Simulation summary

| Compound | Space group | Functional | Result |
|---|---|---|---|
| Mn2Ti3SnP6O24 | #146 | hybrid DFT (HSE06) | calculated band gap 1.6 eV |
| CuCoZr6 | #139 | DFT (r2SCAN) | electric field gradient (EFG) V_zz at cobalt nuclei -2.88 ×10²¹ V/m²; quadrupole asymmetry parameter for cobalt 0.00; magnitude of the Co quadrupole coupling constant 29.3 MHz; frequency of the uppermost Co NQR line 6.27 MHz; electric field gradient (EFG) V_zz at copper nuclei -1.77 ×10²¹ V/m²; quadrupole asymmetry parameter for copper 0.00 |
| Bi5AgSr8 | #82 | r²SCAN shifted to the HSE06 gap + spin-orbit coupling | n(0) 3.56; ion-clamped dielectric constant 12.7; n at 589 nm 3.48; birefringence Δn at long wavelengths 0.176; Δn(589 nm) 0.173; direct absorption onset at α = 1 μm⁻¹ 0.96 eV |
| Y4ZrAs5 | I4/m | DFT (r2SCAN) | unscreened plasma frequency 3.28 eV; root-mean-square Fermi velocity 6.89 ×10⁵ m/s; product of resistivity and mean free path 31.7 ×10⁻¹⁶ Ω m²; min. plasma freq. 3.20 eV; max. plasma freq. 3.45 eV; electrical resistivity times electron mean free path (ρ·λ) for transport along the best axis 29.1 ×10⁻¹⁶ Ω m² |
| U3LiNa3Se8 | #166 | r²SCAN+rVV10 | absolute local spin moment on U including SOC 1.86 Bohr magnetons |
| MnVCaP2 | #119 | DFT (r2SCAN) | electric field gradient (EFG) V_zz at calcium nuclei -1.05 ×10²¹ V/m²; quadrupole asymmetry parameter for calcium 0.00; magnitude of the Ca quadrupole coupling constant 1.04 MHz; frequency of the uppermost Ca NQR line 0.222 MHz; electric field gradient (EFG) V_zz at vanadium nuclei 1.63 ×10²¹ V/m²; quadrupole asymmetry parameter for vanadium 0.00 |
| GaZnMgBa | #160 | DFT (r2SCAN) | reflectance trough wavelength 540 nm; reflectivity at the dip wavelength 49 % |
| Ir2RuTe6 | #12 | DFT (r2SCAN) | unscreened plasma frequency 0.92 eV; root-mean-square Fermi velocity 2.48 ×10⁵ m/s; product of resistivity and mean free path 152 ×10⁻¹⁶ Ω m²; min. plasma freq. 0.59 eV; max. plasma freq. 1.18 eV; electrical resistivity times electron mean free path (ρ·λ) for transport along the best axis 96.3 ×10⁻¹⁶ Ω m² |
| VSbS2 | #15 | DFT (r2SCAN) | density of states at the Fermi level 0.36 per eV per atom |
| lead dioxide | #62 | DFT (r2SCAN) | Pb 6s contribution to N(E_F) in states per eV per Pb atom 0.00; Pb 6p contribution to N(E_F) in states per eV per Pb atom 0.00; O 2p contribution to N(E_F) in states per eV per O atom 0.022 |
| LaRb2CsF6 | #12 | r²SCAN shifted to the HSE06 gap | direct absorption onset at α = 1 μm⁻¹ 8.09 eV; calculated blueshift of the absorption onset from the bandgap 0.50 eV; direct absorption onset at α = 10 μm⁻¹ 9.08 eV; linear absorption coefficient (direct transitions, 589 nm) 0.00 per μm; η_max of an ideal 0.5 μm thick solar cell (direct transitions only) 0.0 % |
| ThSbTe | P4/nmm | r²SCAN+rVV10 | density of states at the Fermi level 0.41 per eV per atom |